Calculated properties

cubic Y$_2$O$_3$ (space group Ia$\bar{3}$, no. 206), ($\mathrm{H_{i}}$ + $\mathrm{N_{O}}$) complex, charge +1, spin 1/2, about C1 symmetry, nucleus: Y with 5 O at 2.19 to 2.34 Å, 1 N at 2.40 Å and 1 H at 2.66 Å, 2.4 Å from the atom with the most spin
functional: r²SCAN on HSE06 geometries
remark: this charge is never the stable one; the isotropic part lacks core polarization
⁸⁹Y isotropic hyperfine coupling constant: 5.08 MHz
⁸⁹Y uniaxial hyperfine constant (A∥ − a$_{iso}$)/2: -0.84 MHz